gas-phase protolysis Ru(dmpd)2 + HCl → Ru(dmpd)Cl + Hdmpd, Hdmpd: 2,4-dimethyl-1,3-pentadiene, dmpd: 2,4-dimethylpentadienyl | r²SCAN-D4//ωB97X-D3(BJ) (remark: the same calculation in ωB97M-V missed its lab check on activation energies) | enthalpy of the singlet transition state for step 2 of 2 relative to the separated reactants at 298 K: 32.8 kJ mol⁻¹
gas-phase oxidative addition IrCp(CO) + SiH4 → IrH(SiH3)Cp(CO) | PW6B95-D3(BJ)//ωB97X-D3(BJ) (remark: the same calculation in ωB97M-V missed its lab check on activation energies; part of the path wasn't followed, so the barrier may be higher; strong spin-orbit coupling is left out) | transition-state enthalpy at 298 K (relative to the separated reactants, triplet path): -0.7 kJ/mol
gas-phase formation of WClF5 and TiCl3F from WF6 and TiCl4 via ligand exchange | PBE0-D3(BJ)//ωB97X-D3(BJ) (remark: not checked against measurements) | enthalpy of the singlet transition state for step 1 of 2 relative to the separated reactants at 298 K: 58.4 kJ mol⁻¹
protonolysis reaction MoO2I2(g) + N2H4(g) → MoO2(NH2NH)I(g) + HI(g) | CCSD(T)//ωB97X-D3(BJ) (remark: the same calculation in ωB97M-V missed its lab check on activation energies; its basis overbinds saddles with such heavy atoms, so the barrier is probably too low) | enthalpy of the singlet transition state for step 1 of 2 relative to the separated reactants at 298 K: 0.0 kJ mol⁻¹
gas-phase ligand exchange RuCp2 + AlH3 → RuHCp + AlH2Cp | PW6B95-D3(BJ)//ωB97X-D3(BJ) (remark: not checked against measurements; one step's saddle wasn't found in DFT) | enthalpy of the singlet transition state for step 1 of 2 relative to the separated reactants at 298 K: 63.3 kJ mol⁻¹
gas-phase ligand exchange Ru(C2H5)Cp(CO)2 + Al(CH3)3 → Ru(CH3)Cp(CO)2 + Al(C2H5)(CH3)2 | PW6B95-D3(BJ)//ωB97X-D3(BJ) (remark: not checked against measurements; a lower saddle may exist) | enthalpy of the singlet transition state for step 1 of 2 relative to the separated reactants at 298 K: 103.6 kJ mol⁻¹
gas-phase formation of RhH(CO)2 and CH2CHCH2SiH2SiH3 from Rh(CH2CHCH2)(CO)2 and Si2H6 via ligand exchange | PW6B95-D3(BJ)//ωB97X-D3(BJ) (remark: not checked against measurements; a lower saddle may exist) | enthalpy of the singlet transition state for step 1 of 2 relative to the separated reactants at 298 K: 5.1 kJ mol⁻¹
the gas-phase ligand exchange Ti(N(CH3)2)4 + BH3 → TiH(N(CH3)2)3 + BH2N(CH3)2 | PBE0-D3(BJ)//ωB97X-D3(BJ) (remark: not checked against measurements) | enthalpy of the singlet transition state for step 2 of 2 relative to the separated reactants at 298 K: -89.4 kJ mol⁻¹
gas-phase silylation Ru(EtCp)2 + SiH4 → Ru(EtCp)(SiH3) + EtCpH, EtCpH: 1-ethylcyclopentadiene | PBE0-D3(BJ)//ωB97X-D3(BJ) (remark: not checked against measurements) | enthalpy of the singlet transition state for step 1 of 2 relative to the separated reactants at 298 K: 138.3 kJ mol⁻¹
gas-phase formation of RhH(CH2CHCH2)2 and BH2CH2CHCH2 from Rh(CH2CHCH2)3 and BH3 via ligand exchange | PW6B95-D3(BJ)//ωB97X-D3(BJ) (remark: not checked against measurements; a lower saddle may exist) | enthalpy of the singlet transition state for step 1 of 2 relative to the separated reactants at 298 K: -1.0 kJ mol⁻¹
the gas-phase ligand exchange Rh(CH2CHCH2)3 + AlH(CH3)2 → RhH(CH2CHCH2)2 + Al(CH2CHCH2)(CH3)2 | ωB97M-V//ωB97X-D3(BJ) (remark: not checked against measurements) | enthalpy of the singlet transition state for step 1 of 2 relative to the separated reactants at 298 K: 10.8 kJ mol⁻¹
gas-phase ligand exchange Cu(iPr-amd) + Al(CH3)3 → Cu(CH3) + Al(iPr-amd)(CH3)2, iPr-amd: N,N'-diisopropylacetamidinate | PW6B95-D3(BJ)//ωB97X-D3(BJ) (remark: not checked against measurements) | enthalpy of the singlet transition state for step 2 of 2 relative to the separated reactants at 298 K: -135.7 kJ mol⁻¹
the gas-phase ligand exchange TiF4 + Al(C2H5)3 → Ti(C2H5)F3 + Al(C2H5)2F | ωB97M-V//ωB97X-D3(BJ) (remark: not checked against measurements) | enthalpy of the singlet transition state for step 2 of 2 relative to the separated reactants at 298 K: -57.3 kJ mol⁻¹
gas-phase formation of Pt(CH2CHCH2)Cl and SiH2ClCH2CHCH2 from Pt(CH2CHCH2)2 and SiH2Cl2 via ligand exchange | r²SCAN-D4//ωB97X-D3(BJ) (remark: not checked against measurements) | enthalpy of the singlet transition state for step 2 of 2 relative to the separated reactants at 298 K: 73.0 kJ mol⁻¹
insertion reaction SiH2(CH3)2 + SiH2 → CH3SiH(CH3)SiH3 in the gas phase | PBE0-D3(BJ)//ωB97X-D3(BJ) (remark: the same calculation in ωB97M-V missed its lab check on activation energies; a lower saddle may exist) | enthalpy of the singlet transition state for step 2 of 2 relative to the separated reactants at 298 K: -87.8 kJ mol⁻¹
gas-phase formation of SiHBr3 and AlH2Br from SiBr4 and AlH3 via ligand exchange | r²SCAN-D4//ωB97X-D3(BJ) (remark: not checked against measurements) | enthalpy of the singlet transition state for step 2 of 2 relative to the separated reactants at 298 K: -8.7 kJ mol⁻¹
the gas-phase abstraction HfI4 + CH3 → HfI3 + CH3I | r²SCAN-D4//ωB97X-D3(BJ) (remark: the same calculation in ωB97M-V missed its lab check on activation energies; the saddle lies below the separated products; part of the path wasn't followed, so the barrier may be higher; strong spin-orbit coupling is left out) | transition-state enthalpy at 298 K (relative to the separated reactants, doublet path): 50.3 kJ/mol
the gas-phase silylation Rh(C2H4)2(acac) + SiH4 → Rh(C2H4)2(SiH3) + Hacac, Hacac: acetylacetone (enol), acac: acetylacetonate | PBE0-D3(BJ)//ωB97X-D3(BJ) (remark: not checked against measurements) | enthalpy of the singlet transition state for step 2 of 2 relative to the separated reactants at 298 K: 91.0 kJ mol⁻¹
gas-phase formation of MoHF5 and Al(CH3)2F from MoF6 and AlH(CH3)2 via ligand exchange | CCSD(T)//ωB97X-D3(BJ) (remark: not checked against measurements; its basis overbinds saddles with such heavy atoms, so the barrier is probably too low) | enthalpy of the singlet transition state for step 2 of 2 relative to the separated reactants at 298 K: -122.1 kJ mol⁻¹
RhCl(PF3)2 + H2 → RhH2Cl(PF3)2 (gas phase, oxidative addition) | PW6B95-D3(BJ)//ωB97X-D3(BJ) (remark: the same calculation in ωB97M-V missed its lab check on activation energies) | enthalpy of the singlet transition state for step 2 of 2 relative to the separated reactants at 298 K: -28.2 kJ mol⁻¹
gas-phase formation of WH(O)Cl3 and Al(CH3)2Cl from WOCl4 and AlH(CH3)2 via ligand exchange | PW6B95-D3(BJ)//ωB97X-D3(BJ) (remark: not checked against measurements; one step's saddle wasn't found in DFT) | enthalpy of the singlet transition state for step 2 of 2 relative to the separated reactants at 298 K: -98.3 kJ mol⁻¹
the gas-phase ligand exchange Ir(acac)(CO)2 + Si2H6 → IrH(CO)2 + CH3C(O)CHC(CH3)OSiH2SiH3, acac: acetylacetonate | PW6B95-D3(BJ)//ωB97X-D3(BJ) (remark: not checked against measurements) | enthalpy of the singlet transition state for step 1 of 2 relative to the separated reactants at 298 K: 70.0 kJ mol⁻¹
gas-phase ligand exchange IrCp(CO)2 + AlCl3 → IrCl(CO)2 + AlCpCl2 | r²SCAN-D4//ωB97X-D3(BJ) (remark: not checked against measurements; one step's saddle wasn't found in DFT) | enthalpy of the singlet transition state for step 2 of 2 relative to the separated reactants at 298 K: 17.6 kJ mol⁻¹
the gas-phase silylation RhCl(CO)2 + SiH2Cl2 → Rh(SiHCl2)(CO)2 + HCl | r²SCAN-D4//ωB97X-D3(BJ) (remark: not checked against measurements; a lower saddle may exist) | enthalpy of the singlet transition state for step 2 of 2 relative to the separated reactants at 298 K: -11.3 kJ mol⁻¹